Compound; System; Method; Remark; Result
a-SiO2 with OH coverage of 4.1 nm⁻²; "C atom (in C5H13O2Si; bonded to 2 H and 2 C) of the adsorbed product of the step O-H* + Si(nPr)(OMe)3 → O-Si(nPr)(OMe)2* + MeOH, θ = 0.69 nm⁻²"; HSE06 ΔSCF on r2SCAN+rVV10 geometries; "not checked against measurements; one small patch, and a learned potential made the glass; the surface is metastable, as it has a lower form; the product may have lower forms"; core-level C 1s binding-energy shift (relative to C bonded to 2 H and 2 C in gaseous Si(nPr)(OMe)3) 0.29 eV
pristine ruthenium (0001) substrate; "C atom (in C2H5; bonded to 2 H and C, and to 2 Ru of the surface) of reacted GaEt3 (split into C2H5Ga (on Ru) and 2 × C2H5 (on Ru)), θ = 0.99 nm⁻²"; PBEsol ΔSCF on r2SCAN+rVV10 geometries; "not checked against measurements; other products may be lower"; core-level C 1s binding-energy shift (relative to C bonded to 2 H, C and Ga in gaseous GaEt3, after adding the adsorbate-free surface's work function) -0.24 eV
hydroxylated monoclinic HfO2(-111) surface (2.3 terminal OH/nm², 2.3 bridging OH/nm²); "C atom (bonded to 3 H and N; one of 10 alike) of intact adsorbed Ta(NMe2)5, θ = 0.76 nm⁻²"; r2SCAN ΔSCF on r2SCAN+rVV10 geometries; "not checked against measurements; at best metastable, as a reacted form is lower"; "core-level C 1s binding-energy shift (relative to C bonded to 3 H and N in gaseous Ta(NMe2)5) -0.63 eV; initial-state part of the C 1s shift (relative to C bonded to 3 H and N in gaseous Ta(NMe2)5) 0.14 eV; final-state (screening) part of the C 1s shift (relative to C bonded to 3 H and N in gaseous Ta(NMe2)5) -0.77 eV"
Ir(111) with one fcc-bound O atom per four top-layer Ir atoms (2×2 periodicity); "C atom (in C2H5; bonded to 3 H and C) of reacted AlEt3 (split into C4H10Al (on Ir and O) and C2H5 (on O)), θ = 0.98 nm⁻²"; r2SCAN ΔSCF on r2SCAN+rVV10 geometries; "not checked against measurements; other products may be lower"; "core-level C 1s binding-energy shift (relative to C bonded to 3 H and C in gaseous AlEt3, after adding the adsorbate-free surface's work function) -0.58 eV; initial-state part of the C 1s shift (relative to C bonded to 3 H and C in gaseous AlEt3, after adding the adsorbate-free surface's work function) 1.58 eV; final-state (screening) part of the C 1s shift (relative to C bonded to 3 H and C in gaseous AlEt3, after adding the adsorbate-free surface's work function) -2.16 eV"
hydroxylated monoclinic ZrO2(-111), with 4.5 bridging OH per nm²; "C atom (in C2F3O2; bonded to 2 O and C) of the adsorbed product of the step OH* + CF3COOH → O2CCF3* + H2O, coverage 0.75 per nm²"; r2SCAN ΔSCF on r2SCAN+rVV10 geometries; "not checked against measurements; the product may have lower forms; less sure, as electrons probably drifted into a level that the hole pulls down"; "chemical shift ΔEb of the carbon 1s binding energy relative to carbon bonded to 2 oxygen atoms and to carbon in CF3COOH vapour -2.62 eV; C 1s final-state shift vs. C with 2 O and one C as nearest neighbors in CF3COOH vapor -2.04 eV"
pristine molybdenum (110) substrate; "C atom (in C4H10Ga; bonded to 3 H and C; C-C 1.52 Å) of reacted GaEt3 (split into C4H10Ga (on Mo) and C2H5 (on Mo)), θ = 0.89 nm⁻²"; RPBE ΔSCF on r2SCAN+rVV10 geometries; "not checked against measurements; other products may be lower"; shift in carbon 1s binding energy from that of C bonded to 3 H and C in triethylgallium (TEG) vapor, once the pre-adsorption surface work function is added -1.16 eV
bare β-Si3N4(0001); "C atom (in C4H11NSi; bonded to 3 H and N; C-N 1.51 Å) of reacted SiMe3(NMe2) (split into C4H11NSi (on N and Si), H (on N) and CH3 (on Si)), coverage 0.67 per nm²"; HSE06 ΔSCF on r2SCAN+rVV10 geometries; "not checked against measurements; the surface is metastable, as it has a lower form; other products may be lower"; ΔBE(C 1s) vs. C bonded to 3 H and 1 N in Me3SiNMe2(g) 0.67 eV
La2O3(0001) (hexagonal, hydroxylated, 10.0 OH/nm²); "C atom (in C3H9Si; bonded to 3 H and Si; one of 3 alike) of the adsorbed product of the step O-H* + SiMe3(NMe2) → O-SiMe3* + HNMe2, θ = 0.83 nm⁻²"; r2SCAN ΔSCF on r2SCAN+rVV10 geometries; "not checked against measurements; one of several forms of this termination; the surface is metastable, as it has a lower form; the product may have lower forms; a little less sure, as it converged slowly"; "ΔBE(C 1s) vs. C bonded to 3 H and 1 Si in Me3SiNMe2(g) -1.51 eV; final-state (relaxation) part of the C 1s binding-energy shift vs C bound to 3 H and one Si in gaseous (dimethylamino)trimethylsilane -1.07 eV"